Cs4HgS2 [P3m1] by r2SCAN+rVV10 => volume 45.0 Å³/atom
HgLi<sub>2</sub>SeI<sub>2</sub> [Cmc2<sub>1</sub>] by r2SCAN+rVV10 => volume 30.7 Å³/atom